DFT results

tetragonal MgCo2Pb [P4/mmm, No. 123], at the lattice parameters of MgCo2Sn by PBEsol+SOC → D(E) averaged from about 0.2 eV below to about 0.2 eV above EF 0.554 states/eV per atom, largest local spin magnetic moment μ_spin 0.000 Bohr magnetons